Computed values

Task: estimate the MACE-MPA-0 (machine-learned potential) result for Cs2I6InLu in P4/mmm, #123.
Answer: volume 50 Å^3/atom

Task: estimate the rev-vdW-DF2 result for ordered TiW0.5Mo0.5S4 in Pmm2, #25.
Answer: volume 18 Å^3/atom

Q: What does r2SCAN meta-GGA give for PdTaV in P4mm, #99 (4.5 GPa)?
A: The volume is 15 Å^3/atom.

Task: estimate the DFT (PBEsol) result for In7Pb5 in Pmm2, #25.
Answer: volume 28 Å^3/atom